DFT results

pyrochlore gadolinium hafnate was studied in PBEsol, at the ground state's structure, where its estimated energy of the trivalent cerium 5d state below the bottom of the conduction band equals -0.36 eV.
Within PBEsol, at the ground state's structure, pyrochlore lutetium stannate is found to have an estimated energy of the trivalent cerium 5d state below the bottom of the conduction band of -0.72 eV.